First-principles data

crystal & system & theory & remark & desorption energy [eV] \\
\hline
otherwise clean InP(001)-2×4 with mixed dimers & reaction CH3* → CH3(g) (desorption of a radical) at a surface In atom, a neighbouring P bears nothing, 2.77 nm² cell & rev-vdW-DF2//r²SCAN+rVV10 & not checked against measurements & 1.30 \\
β2(2×4) reconstruction of otherwise bare GaAs(001) & reaction C2H5* → C2H5(g) (desorption of a radical) at a surface As atom, a neighbouring As bears nothing, the dimer is a top one, 2.55 nm² cell & RPBE//r²SCAN+rVV10 & not checked against measurements & 0.91 \\